First-principles data

With HSE, we obtain for interstitial C next to interstitial H in 4H-SiC [P63mc] (in its lowest form at each charge) (remark: not checked against measurements) a P_min (q = -1, EF at VBM), lowest principal value of the elastic dipole tensor Pij (P > 0 for expansion) of 10.4 eV, an intermediate principal double-force moment of the defect (elastic dipole, positive = expansive), charge -1, Fermi level at the top of the valence band of 19.1 eV and a maximum eigenvalue of the elastic dipole tensor Pij for q = -1 and EF = E_VBM (positive = expansive) of 29.1 eV.
With DD-r2SCAN, we obtain for the W–vacancy complex (W_Hf–V_O) in monoclinic hafnium oxide (lowest-energy configuration for each charge state) (remark: the supercell may bias an open shell's anisotropy; not checked against measurements) a lowest principal elastic dipole moment at charge 0 (positive sign: defect expands the lattice) of -7.1 eV, a median of the three elastic dipole tensor eigenvalues for the defect with charge 0 (positive when the crystal tends to expand) of -4.5 eV and a largest principal value of the elastic dipole tensor in charge state 0 (positive for lattice expansion) of -3.8 eV.
Calculations on a S atom occupying an O lattice site (S_O) in c-indium oxide (lowest-energy configuration for each charge state) with r²SCAN (remark: not checked against measurements) yield a P_min (q = +2, EF at VBM), lowest principal value of the elastic dipole tensor Pij (P > 0 for expansion) of 10.4 eV, an intermediate principal double-force moment of the defect (elastic dipole, positive = expansive), charge +2, Fermi level at the top of the valence band of 14.8 eV and a maximum eigenvalue of the elastic dipole tensor Pij for q = +2 and EF = E_VBM (positive = expansive) of 23.8 eV.
With r²SCAN, we obtain for the Ga–H complex (Ga_Sn–H_i) in tetragonal rutile tin dioxide (lowest-energy configuration for each charge state) (remark: not checked against measurements) a lowest principal elastic dipole moment at charge 0 (positive sign: defect expands the lattice) of -9.0 eV, a median of the three elastic dipole tensor eigenvalues for the defect with charge 0 (positive when the crystal tends to expand) of -6.6 eV and a largest principal value of the elastic dipole tensor in charge state 0 (positive for lattice expansion) of 4.2 eV.
With HSE, we obtain for the N–vacancy complex (N_O–V_O) in corundum (alumina) (lowest-energy configuration for each charge state) (remark: not checked against measurements) a P_min (q = +1, EF at VBM), lowest principal value of the elastic dipole tensor Pij (P > 0 for expansion) of 0.7 eV, an intermediate principal double-force moment of the defect (elastic dipole, positive = expansive), charge +1, Fermi level at the top of the valence band of 6.7 eV and a maximum eigenvalue of the elastic dipole tensor Pij for q = +1 and EF = E_VBM (positive = expansive) of 15.2 eV.
Calculations on a Zn-vacancy complex (Zn_Co–V_Co) in α-cobalt (in the most stable geometry along its diffusion pathway) with GGA-PBEsol (remark: a rival form or path lies close; the same calculation in RPBE missed its lab check) yield a lowest eigenvalue of the elastic dipole tensor (positive for lattice expansion) of -3.3 eV, a second-largest principal component of the elastic dipole tensor (positive if the defect expands the lattice) of -2.0 eV and a maximum eigenvalue of the elastic dipole tensor Pij (positive = expansive) of -1.1 eV.
With DD-r2SCAN, we obtain for a N interstitial (N_i) in beta-silicon nitride (lowest-energy configuration for each charge state) (remark: the supercell may bias an open shell's anisotropy; not checked against measurements) a lowest principal elastic dipole moment at charge 0 (positive sign: defect expands the lattice) of 8.7 eV, a median of the three elastic dipole tensor eigenvalues for the defect with charge 0 (positive when the crystal tends to expand) of 15.8 eV and a largest principal value of the elastic dipole tensor in charge state 0 (positive for lattice expansion) of 31.3 eV.
Calculations on the H–H complex (H_i–H_i) in zircon (ZrSiO4) (lowest-energy configuration for each charge state) with r²SCAN (remark: not checked against measurements) yield a lowest principal elastic dipole moment at charge 0 (positive sign: defect expands the lattice) of 1.0 eV, a median of the three elastic dipole tensor eigenvalues for the defect with charge 0 (positive when the crystal tends to expand) of 3.2 eV and a largest principal value of the elastic dipole tensor in charge state 0 (positive for lattice expansion) of 9.0 eV.
Calculations on a N atom occupying an O lattice site (N_O) in hafnon (hafnium silicate) (lowest-energy configuration for each charge state) with r²SCAN (remark: the supercell may bias an open shell's anisotropy; not checked against measurements) yield a lowest principal elastic dipole moment at charge 0 (positive sign: defect expands the lattice) of 1.4 eV, a median of the three elastic dipole tensor eigenvalues for the defect with charge 0 (positive when the crystal tends to expand) of 3.4 eV and a largest principal value of the elastic dipole tensor in charge state 0 (positive for lattice expansion) of 6.7 eV.
With r²SCAN, we obtain for a Na interstitial defect (Na_i) in wurtzite gallium nitride [P6_3mc] (in the most stable geometry along its diffusion pathway) (remark: not checked against measurements) a P_min (q = +1, EF at VBM), lowest principal value of the elastic dipole tensor Pij (P > 0 for expansion) of 8.4 eV, an intermediate principal double-force moment of the defect (elastic dipole, positive = expansive), charge +1, Fermi level at the top of the valence band of 15.7 eV and a maximum eigenvalue of the elastic dipole tensor Pij for q = +1 and EF = E_VBM (positive = expansive) of 15.7 eV.
With DD-r2SCAN, we obtain for a Mn atom occupying a Zn lattice site (Mn_Zn) in zincite (zinc oxide) (lowest-energy configuration for each charge state) (remark: not checked against measurements) a lowest principal elastic dipole moment at charge 0 (positive sign: defect expands the lattice) of 2.9 eV, a median of the three elastic dipole tensor eigenvalues for the defect with charge 0 (positive when the crystal tends to expand) of 3.1 eV and a largest principal value of the elastic dipole tensor in charge state 0 (positive for lattice expansion) of 3.1 eV.
With GGA-PBEsol, we obtain for Ni on a lattice site (Ni_Ti) in α-titanium [P6_3/mmc] (remark: this method missed its lab check) a lowest eigenvalue of the elastic dipole tensor (positive for lattice expansion) of -6.8 eV, a second-largest principal component of the elastic dipole tensor (positive if the defect expands the lattice) of -5.7 eV and a maximum eigenvalue of the elastic dipole tensor Pij (positive = expansive) of -5.7 eV.
With r²SCAN, we obtain for N on Si's site next to Zn on Si's site in diamond cubic Si [Fd-3m] (in its lowest form at each charge) a lowest principal elastic dipole moment at charge 0 (positive sign: defect expands the lattice) of -19.4 eV, a median of the three elastic dipole tensor eigenvalues for the defect with charge 0 (positive when the crystal tends to expand) of -12.5 eV and a largest principal value of the elastic dipole tensor in charge state 0 (positive for lattice expansion) of -7.5 eV.
Calculations on a B atom occupying a Mg lattice site (B_Mg) in periclase (magnesium oxide) (lowest-energy configuration for each charge state) with r²SCAN (remark: not checked against measurements) yield a P_min (q = -1, EF at VBM), lowest principal value of the elastic dipole tensor Pij (P > 0 for expansion) of 4.8 eV, an intermediate principal double-force moment of the defect (elastic dipole, positive = expansive), charge -1, Fermi level at the top of the valence band of 14.1 eV and a maximum eigenvalue of the elastic dipole tensor Pij for q = -1 and EF = E_VBM (positive = expansive) of 14.1 eV.
With DD-r2SCAN, we obtain for a vacancy of N in Si2N2O [Cmc21] (in its lowest form at each charge) (remark: not checked against measurements) a P_min (q = -1, EF at VBM), lowest principal value of the elastic dipole tensor Pij (P > 0 for expansion) of -14.7 eV, an intermediate principal double-force moment of the defect (elastic dipole, positive = expansive), charge -1, Fermi level at the top of the valence band of 3.6 eV and a maximum eigenvalue of the elastic dipole tensor Pij for q = -1 and EF = E_VBM (positive = expansive) of 8.8 eV.
With HSE, we obtain for interstitial Ga in monoclinic ZrO2 [P21/c] (in the lowest form on its migration path) (remark: a rival form or path lies close; not checked against measurements) a P_min (q = +1, EF at VBM), lowest principal value of the elastic dipole tensor Pij (P > 0 for expansion) of 8.7 eV, an intermediate principal double-force moment of the defect (elastic dipole, positive = expansive), charge +1, Fermi level at the top of the valence band of 16.9 eV and a maximum eigenvalue of the elastic dipole tensor Pij for q = +1 and EF = E_VBM (positive = expansive) of 20.5 eV.
With HSE, we obtain for the Li–N complex (Li_Ga–N_O) in monoclinic gallium oxide (lowest-energy configuration for each charge state) (remark: the supercell may bias an open shell's anisotropy; not checked against measurements) a P_min (q = +1, EF at VBM), lowest principal value of the elastic dipole tensor Pij (P > 0 for expansion) of 4.6 eV, an intermediate principal double-force moment of the defect (elastic dipole, positive = expansive), charge +1, Fermi level at the top of the valence band of 7.8 eV and a maximum eigenvalue of the elastic dipole tensor Pij for q = +1 and EF = E_VBM (positive = expansive) of 9.2 eV.
With DD-r2SCAN, we obtain for a vacancy of Zn next to a vacancy of Zn in InGaZnO4 [P2/m] (with its cations ordered, in its lowest form at each charge) (remark: the supercell may bias an open shell's anisotropy; not checked against measurements) a P_min (q = -1, EF at VBM), lowest principal value of the elastic dipole tensor Pij (P > 0 for expansion) of -8.3 eV, an intermediate principal double-force moment of the defect (elastic dipole, positive = expansive), charge -1, Fermi level at the top of the valence band of 5.3 eV and a maximum eigenvalue of the elastic dipole tensor Pij for q = -1 and EF = E_VBM (positive = expansive) of 6.1 eV.
With HSE, we obtain for a Zr interstitial defect (Zr_i) in cubic diamond (carbon) (in the most stable geometry along its diffusion pathway) (remark: depends on the cell's size; the same calculation in r2SCAN missed its lab check) a lowest principal elastic dipole moment at charge 0 (positive sign: defect expands the lattice) of 53.2 eV, a median of the three elastic dipole tensor eigenvalues for the defect with charge 0 (positive when the crystal tends to expand) of 63.2 eV and a largest principal value of the elastic dipole tensor in charge state 0 (positive for lattice expansion) of 123.2 eV.
Calculations on interstitial Al in wurtzite AlN [P63mc] (in its lowest form at each charge) with HSE (remark: not checked against measurements) yield a lowest principal elastic dipole moment at charge 0 (positive sign: defect expands the lattice) of 12.7 eV, a median of the three elastic dipole tensor eigenvalues for the defect with charge 0 (positive when the crystal tends to expand) of 18.3 eV and a largest principal value of the elastic dipole tensor in charge state 0 (positive for lattice expansion) of 42.0 eV.
With RPBE, we obtain for a H interstitial defect (H_i) in B31 nickel monosilicide (in the most stable geometry along its diffusion pathway) (remark: not checked against measurements) a lowest eigenvalue of the elastic dipole tensor (positive for lattice expansion) of 1.8 eV, a second-largest principal component of the elastic dipole tensor (positive if the defect expands the lattice) of 4.0 eV and a maximum eigenvalue of the elastic dipole tensor Pij (positive = expansive) of 4.2 eV.
With DD-r2SCAN, we obtain for the C–F complex (C_O–F_O) in ordered Hf0.5Zr0.5O2 [Pc] (ordered alloy, lowest-energy configuration for each charge state) (remark: not checked against measurements) a P_min (q = +1, EF at VBM), lowest principal value of the elastic dipole tensor Pij (P > 0 for expansion) of 3.6 eV, an intermediate principal double-force moment of the defect (elastic dipole, positive = expansive), charge +1, Fermi level at the top of the valence band of 11.2 eV and a maximum eigenvalue of the elastic dipole tensor Pij for q = +1 and EF = E_VBM (positive = expansive) of 15.7 eV.
With r²SCAN, we obtain for a Fe atom occupying a Cu lattice site (Fe_Cu) in theta-copper dialuminide (remark: not checked against measurements) a lowest eigenvalue of the elastic dipole tensor (positive for lattice expansion) of -2.9 eV, a second-largest principal component of the elastic dipole tensor (positive if the defect expands the lattice) of -0.3 eV and a maximum eigenvalue of the elastic dipole tensor Pij (positive = expansive) of -0.3 eV.
With r²SCAN, we obtain for a B interstitial defect (B_i) in rhombohedral perovskite lanthanum aluminate (in the most stable geometry along its diffusion pathway) (remark: rough, as the host's stress is far from linear; a rival form or path lies close; depends on the cell's size; not checked against measurements) a P_min (q = +3, EF at VBM), lowest principal value of the elastic dipole tensor Pij (P > 0 for expansion) of 7.4 eV, an intermediate principal double-force moment of the defect (elastic dipole, positive = expansive), charge +3, Fermi level at the top of the valence band of 15.0 eV and a maximum eigenvalue of the elastic dipole tensor Pij for q = +3 and EF = E_VBM (positive = expansive) of 38.2 eV.